a learned potential, Reuss's bound at 300 K, on a structure that the potential relaxed and DFT didn't predicts that Sc$_2$WC$_2$ in C2/c, #15 has a K$_R$ (300 K, MLIP) of 153.4 GPa.